[r2SCAN meta-GGA] zinc-blende ZnS, In interstitial defect, in the lowest form on its migration path (remark: a rival form or path lies close; not checked against measurements): lowest principal elastic dipole moment at charge +1 and EF = Ev (positive sign: defect expands the lattice) = 10.9 eV, intermediate principal value of the elastic dipole tensor (positive = expansive) for charge state +1, Fermi level at the VBM = 18.7 eV, P1 in the +1 charge state for EF = Ev (elastic dipole principal values ordered P1 ≥ P2 ≥ P3, positive for dilatation of the crystal) = 18.7 eV
[r2SCAN meta-GGA] gallium monoarsenide, substitutional Mg on the Ga site complexed with a H interstitial defect, in its lowest form at each charge (remark: the pair may not be bound): lowest principal elastic dipole moment at charge -2 and EF = Ev (positive sign: defect expands the lattice) = 1.7 eV, intermediate principal value of the elastic dipole tensor (positive = expansive) for charge state -2, Fermi level at the VBM = 5.9 eV, P1 in the -2 charge state for EF = Ev (elastic dipole principal values ordered P1 ≥ P2 ≥ P3, positive for dilatation of the crystal) = 6.1 eV
[r2SCAN meta-GGA] elemental silicon, Au at a substitutional site complexed with In at a substitutional site, in its lowest form at each charge: lowest principal elastic dipole moment at charge -1 and EF = Ev (positive sign: defect expands the lattice) = -0.7 eV, intermediate principal value of the elastic dipole tensor (positive = expansive) for charge state -1, Fermi level at the VBM = 8.7 eV, P1 in the -1 charge state for EF = Ev (elastic dipole principal values ordered P1 ≥ P2 ≥ P3, positive for dilatation of the crystal) = 17.1 eV
[r2SCAN meta-GGA] monoclinic HfO2 in P21/c, Zr on Hf's site next to interstitial Cu, in its lowest form at each charge (remark: the supercell may bias an open shell's anisotropy; not checked against measurements): lowest principal elastic dipole moment at charge +2 and EF = Ev (positive sign: defect expands the lattice) = 3.2 eV, intermediate principal value of the elastic dipole tensor (positive = expansive) for charge state +2, Fermi level at the VBM = 10.8 eV, P1 in the +2 charge state for EF = Ev (elastic dipole principal values ordered P1 ≥ P2 ≥ P3, positive for dilatation of the crystal) = 14.2 eV
[r2SCAN meta-GGA] 4H-carborundum, substitutional Mg on the Si site complexed with substitutional S on the C site, in its lowest form at each charge (remark: not checked against measurements): lowest principal elastic dipole moment at charge +1 and EF = Ev (positive sign: defect expands the lattice) = 13.8 eV, intermediate principal value of the elastic dipole tensor (positive = expansive) for charge state +1, Fermi level at the VBM = 22.9 eV, P1 in the +1 charge state for EF = Ev (elastic dipole principal values ordered P1 ≥ P2 ≥ P3, positive for dilatation of the crystal) = 29.4 eV
[DD-r2SCAN] α-aluminum(III) oxide, substitutional La on the Al site complexed with a H interstitial defect, in its lowest form at each charge (remark: not checked against measurements): lowest principal elastic dipole moment at charge +1 and EF = Ev (positive sign: defect expands the lattice) = 30.9 eV, intermediate principal value of the elastic dipole tensor (positive = expansive) for charge state +1, Fermi level at the VBM = 36.9 eV, P1 in the +1 charge state for EF = Ev (elastic dipole principal values ordered P1 ≥ P2 ≥ P3, positive for dilatation of the crystal) = 40.5 eV
[r2SCAN meta-GGA] Cu2O in Pn-3m, Cl on O's site next to a vacancy of Cu, in its lowest form at each charge (remark: not checked against measurements): algebraically smallest eigenvalue of Pij, the elastic dipole tensor, in the 0 charge state (positive if the crystal expands) = -0.6 eV, P2 (q = 0), elastic dipole tensor eigenvalue with P1 ≤ P2 ≤ P3 (positive for expansion) = 0.0 eV, maximum eigenvalue of the elastic dipole tensor Pij for q = 0 (positive = expansive) = 0.0 eV
[HSE06 hybrid DFT] hexagonal lanthanum sesquioxide, substitutional Zr on the La site complexed with a vacancy on the La sublattice, in its lowest form at each charge (remark: the supercell may bias an open shell's anisotropy; not checked against measurements): lowest principal elastic dipole moment at charge -3 and EF = Ev (positive sign: defect expands the lattice) = 1.9 eV, intermediate principal value of the elastic dipole tensor (positive = expansive) for charge state -3, Fermi level at the VBM = 8.8 eV, P1 in the -3 charge state for EF = Ev (elastic dipole principal values ordered P1 ≥ P2 ≥ P3, positive for dilatation of the crystal) = 9.8 eV
[DD-r2SCAN] sinoite (disilicon dinitride oxide), vacancy on the Si sublattice, in its lowest form at each charge (remark: a doubtful state; the supercell may bias an open shell's anisotropy; not checked against measurements): lowest principal elastic dipole moment at charge +1 and EF = Ev (positive sign: defect expands the lattice) = -28.3 eV, intermediate principal value of the elastic dipole tensor (positive = expansive) for charge state +1, Fermi level at the VBM = -8.6 eV, P1 in the +1 charge state for EF = Ev (elastic dipole principal values ordered P1 ≥ P2 ≥ P3, positive for dilatation of the crystal) = 9.4 eV
[DD-r2SCAN] wurtzite GaN in P63mc, Mn on Ga's site next to Zn on Ga's site, in its lowest form at each charge (remark: not checked against measurements): lowest principal elastic dipole moment at charge +1 and EF = Ev (positive sign: defect expands the lattice) = -1.7 eV, intermediate principal value of the elastic dipole tensor (positive = expansive) for charge state +1, Fermi level at the VBM = 1.5 eV, P1 in the +1 charge state for EF = Ev (elastic dipole principal values ordered P1 ≥ P2 ≥ P3, positive for dilatation of the crystal) = 1.5 eV
[r2SCAN meta-GGA] cubic carbon in Fd-3m, Cr at a substitutional site, in its lowest form at each charge: lowest principal elastic dipole moment at charge -1 and EF = Ev (positive sign: defect expands the lattice) = 26.6 eV, intermediate principal value of the elastic dipole tensor (positive = expansive) for charge state -1, Fermi level at the VBM = 26.6 eV, P1 in the -1 charge state for EF = Ev (elastic dipole principal values ordered P1 ≥ P2 ≥ P3, positive for dilatation of the crystal) = 33.3 eV
[DFT (PBEsol)] quartz-type germanium(IV) oxide, Ti interstitial defect, in the lowest form on its migration path (remark: a rival form or path lies close; not checked against measurements): lowest principal elastic dipole moment at charge +4 and EF = Ev (positive sign: defect expands the lattice) = -7.9 eV, intermediate principal value of the elastic dipole tensor (positive = expansive) for charge state +4, Fermi level at the VBM = -4.3 eV, P1 in the +4 charge state for EF = Ev (elastic dipole principal values ordered P1 ≥ P2 ≥ P3, positive for dilatation of the crystal) = 1.5 eV
[HSE06 hybrid DFT] bixbyite yttrium sesquioxide, substitutional Si on the Y site complexed with substitutional Zr on the Y site, in its lowest form at each charge (remark: the supercell may bias an open shell's anisotropy; not checked against measurements): lowest principal elastic dipole moment at charge -1 and EF = Ev (positive sign: defect expands the lattice) = -8.5 eV, intermediate principal value of the elastic dipole tensor (positive = expansive) for charge state -1, Fermi level at the VBM = 3.0 eV, P1 in the -1 charge state for EF = Ev (elastic dipole principal values ordered P1 ≥ P2 ≥ P3, positive for dilatation of the crystal) = 5.1 eV
[DD-r2SCAN] bixbyite diindium trioxide, substitutional W on the In site complexed with substitutional Zn on the In site, in its lowest form at each charge (remark: not checked against measurements): lowest principal elastic dipole moment at charge +2 and EF = Ev (positive sign: defect expands the lattice) = -6.9 eV, intermediate principal value of the elastic dipole tensor (positive = expansive) for charge state +2, Fermi level at the VBM = -4.6 eV, P1 in the +2 charge state for EF = Ev (elastic dipole principal values ordered P1 ≥ P2 ≥ P3, positive for dilatation of the crystal) = -2.4 eV
[DD-r2SCAN] rutile tin(IV) oxide in P42/mnm, substitutional Sb on the Sn site complexed with a vacancy on the Sn sublattice, in its lowest form at each charge (remark: the supercell may bias an open shell's anisotropy; not checked against measurements): lowest principal elastic dipole moment at charge -2 and EF = Ev (positive sign: defect expands the lattice) = 1.2 eV, intermediate principal value of the elastic dipole tensor (positive = expansive) for charge state -2, Fermi level at the VBM = 4.0 eV, P1 in the -2 charge state for EF = Ev (elastic dipole principal values ordered P1 ≥ P2 ≥ P3, positive for dilatation of the crystal) = 11.1 eV
[HSE06 hybrid DFT] α-quartz SiO2 in P3221, Ga on Si's site next to Ga on Si's site, in its lowest form at each charge (remark: the supercell may bias an open shell's anisotropy; not checked against measurements): lowest principal elastic dipole moment at charge -1 and EF = Ev (positive sign: defect expands the lattice) = 0.9 eV, intermediate principal value of the elastic dipole tensor (positive = expansive) for charge state -1, Fermi level at the VBM = 2.7 eV, P1 in the -1 charge state for EF = Ev (elastic dipole principal values ordered P1 ≥ P2 ≥ P3, positive for dilatation of the crystal) = 7.3 eV
[DD-r2SCAN] zinc telluride, substitutional Ti on the Zn site, in its lowest form at each charge (remark: not checked against measurements): lowest principal elastic dipole moment at charge +1 and EF = Ev (positive sign: defect expands the lattice) = 3.8 eV, intermediate principal value of the elastic dipole tensor (positive = expansive) for charge state +1, Fermi level at the VBM = 3.8 eV, P1 in the +1 charge state for EF = Ev (elastic dipole principal values ordered P1 ≥ P2 ≥ P3, positive for dilatation of the crystal) = 4.7 eV
[HSE06 hybrid DFT] tetragonal hafnium(IV) silicate in I41/amd, substitutional B on the Si site complexed with substitutional N on the O site, in its lowest form at each charge (remark: the pair may not be bound; not checked against measurements): lowest principal elastic dipole moment at charge -2 and EF = Ev (positive sign: defect expands the lattice) = -3.9 eV, intermediate principal value of the elastic dipole tensor (positive = expansive) for charge state -2, Fermi level at the VBM = -2.8 eV, P1 in the -2 charge state for EF = Ev (elastic dipole principal values ordered P1 ≥ P2 ≥ P3, positive for dilatation of the crystal) = -1.6 eV
[r2SCAN meta-GGA] anatase titanium(IV) oxide, substitutional S on the O site complexed with a vacancy on the O sublattice, in the lowest form on its migration path (remark: a rival form or path lies close; not checked against measurements): lowest principal elastic dipole moment at charge +2 and EF = Ev (positive sign: defect expands the lattice) = 10.1 eV, intermediate principal value of the elastic dipole tensor (positive = expansive) for charge state +2, Fermi level at the VBM = 15.4 eV, P1 in the +2 charge state for EF = Ev (elastic dipole principal values ordered P1 ≥ P2 ≥ P3, positive for dilatation of the crystal) = 18.0 eV
[RPBE] wolfram, Nb-vacancy complex, in the lowest form on its migration path (remark: the same calculation in PBEsol missed its lab check): lowest eigenvalue of the elastic dipole tensor (positive for lattice expansion) = -7.7 eV, median of the three elastic dipole tensor eigenvalues (positive when the crystal tends to expand) = -5.9 eV, largest principal value of the elastic dipole tensor (positive for lattice expansion) = -5.9 eV
[HSE06 hybrid DFT] beta-gallium sesquioxide in C2/m, substitutional Zr on the Ga site complexed with an O self-interstitial, in its lowest form at each charge (remark: not checked against measurements): lowest principal elastic dipole moment at charge +1 and EF = Ev (positive sign: defect expands the lattice) = 14.3 eV, intermediate principal value of the elastic dipole tensor (positive = expansive) for charge state +1, Fermi level at the VBM = 17.9 eV, P1 in the +1 charge state for EF = Ev (elastic dipole principal values ordered P1 ≥ P2 ≥ P3, positive for dilatation of the crystal) = 20.6 eV
[RPBE] rock-salt tantalum(IV) carbide in Fm-3m, substitutional Ni on the Ta site complexed with a vacancy on the Ta sublattice, in the lowest form on its migration path (remark: a rival form or path lies close; not checked against measurements): lowest eigenvalue of the elastic dipole tensor (positive for lattice expansion) = -9.5 eV, median of the three elastic dipole tensor eigenvalues (positive when the crystal tends to expand) = -5.3 eV, largest principal value of the elastic dipole tensor (positive for lattice expansion) = -2.5 eV
[DD-r2SCAN] monoclinic zirconium(IV) oxide in P21/c, substitutional Al on the Zr site complexed with substitutional Si on the Zr site, in its lowest form at each charge (remark: not checked against measurements): lowest principal elastic dipole moment at charge -1 and EF = Ev (positive sign: defect expands the lattice) = -21.1 eV, intermediate principal value of the elastic dipole tensor (positive = expansive) for charge state -1, Fermi level at the VBM = -7.3 eV, P1 in the -1 charge state for EF = Ev (elastic dipole principal values ordered P1 ≥ P2 ≥ P3, positive for dilatation of the crystal) = 4.9 eV
[r2SCAN meta-GGA] wurtzite ZnO in P63mc, Ir on Zn's site, in its lowest form at each charge (remark: not checked against measurements): lowest principal elastic dipole moment at charge +3 and EF = Ev (positive sign: defect expands the lattice) = 12.8 eV, intermediate principal value of the elastic dipole tensor (positive = expansive) for charge state +3, Fermi level at the VBM = 18.7 eV, P1 in the +3 charge state for EF = Ev (elastic dipole principal values ordered P1 ≥ P2 ≥ P3, positive for dilatation of the crystal) = 18.7 eV
[DFT (PBEsol)] gallium monophosphide, substitutional Hf on the Ga site complexed with a vacancy on the Ga sublattice, in the lowest form on its migration path (remark: a rival form or path lies close; not checked against measurements): lowest principal elastic dipole moment at charge -2 and EF = Ev (positive sign: defect expands the lattice) = -9.1 eV, intermediate principal value of the elastic dipole tensor (positive = expansive) for charge state -2, Fermi level at the VBM = -4.9 eV, P1 in the -2 charge state for EF = Ev (elastic dipole principal values ordered P1 ≥ P2 ≥ P3, positive for dilatation of the crystal) = -3.0 eV
[DD-r2SCAN] aluminium nitride, substitutional B on the Al site complexed with substitutional Ca on the Al site, in its lowest form at each charge (remark: not checked against measurements): lowest principal elastic dipole moment at charge -1 and EF = Ev (positive sign: defect expands the lattice) = -3.9 eV, intermediate principal value of the elastic dipole tensor (positive = expansive) for charge state -1, Fermi level at the VBM = 9.1 eV, P1 in the -1 charge state for EF = Ev (elastic dipole principal values ordered P1 ≥ P2 ≥ P3, positive for dilatation of the crystal) = 24.5 eV
[r2SCAN meta-GGA] ordered Hf0.5Zr0.5O2 in Pc, substitutional La on the Hf site complexed with a vacancy on the O sublattice, an ordered alloy, in its lowest form at each charge (remark: not checked against measurements): lowest principal elastic dipole moment at charge -1 and EF = Ev (positive sign: defect expands the lattice) = 9.8 eV, intermediate principal value of the elastic dipole tensor (positive = expansive) for charge state -1, Fermi level at the VBM = 14.9 eV, P1 in the -1 charge state for EF = Ev (elastic dipole principal values ordered P1 ≥ P2 ≥ P3, positive for dilatation of the crystal) = 17.5 eV
[DD-r2SCAN] rhombohedral perovskite lanthanum aluminium oxide, substitutional Ca on the La site complexed with a H interstitial defect, in its lowest form at each charge (remark: rough, as the host's stress is far from linear; the pair may not be bound; not checked against measurements): lowest principal elastic dipole moment at charge -2 and EF = Ev (positive sign: defect expands the lattice) = -3.3 eV, intermediate principal value of the elastic dipole tensor (positive = expansive) for charge state -2, Fermi level at the VBM = 10.3 eV, P1 in the -2 charge state for EF = Ev (elastic dipole principal values ordered P1 ≥ P2 ≥ P3, positive for dilatation of the crystal) = 12.6 eV
[DFT (PBEsol)] CaF2 in Fm-3m, Sc on Ca's site next to a vacancy of Ca, in the lowest form on its migration path (remark: not checked against measurements): lowest principal elastic dipole moment at charge -1 and EF = Ev (positive sign: defect expands the lattice) = -0.4 eV, intermediate principal value of the elastic dipole tensor (positive = expansive) for charge state -1, Fermi level at the VBM = 1.5 eV, P1 in the -1 charge state for EF = Ev (elastic dipole principal values ordered P1 ≥ P2 ≥ P3, positive for dilatation of the crystal) = 1.9 eV
[DD-r2SCAN] cubic boron monoarsenide in F-43m, substitutional Si on the As site complexed with a vacancy on the B sublattice, in its lowest form at each charge (remark: not checked against measurements): lowest principal elastic dipole moment at charge -2 and EF = Ev (positive sign: defect expands the lattice) = -16.9 eV, intermediate principal value of the elastic dipole tensor (positive = expansive) for charge state -2, Fermi level at the VBM = 2.6 eV, P1 in the -2 charge state for EF = Ev (elastic dipole principal values ordered P1 ≥ P2 ≥ P3, positive for dilatation of the crystal) = 2.6 eV
[r2SCAN meta-GGA] magnesium monoxide, substitutional Ti on the Mg site complexed with a H interstitial defect, in its lowest form at each charge (remark: not checked against measurements): lowest principal elastic dipole moment at charge +1 and EF = Ev (positive sign: defect expands the lattice) = 3.3 eV, intermediate principal value of the elastic dipole tensor (positive = expansive) for charge state +1, Fermi level at the VBM = 7.5 eV, P1 in the +1 charge state for EF = Ev (elastic dipole principal values ordered P1 ≥ P2 ≥ P3, positive for dilatation of the crystal) = 7.5 eV
[DFT (PBEsol)] cubic boron nitride in F-43m, substitutional Fe on the B site complexed with a vacancy on the B sublattice, in the lowest form on its migration path (remark: not checked against measurements): lowest principal elastic dipole moment at charge -3 and EF = Ev (positive sign: defect expands the lattice) = 13.1 eV, intermediate principal value of the elastic dipole tensor (positive = expansive) for charge state -3, Fermi level at the VBM = 25.3 eV, P1 in the -3 charge state for EF = Ev (elastic dipole principal values ordered P1 ≥ P2 ≥ P3, positive for dilatation of the crystal) = 31.1 eV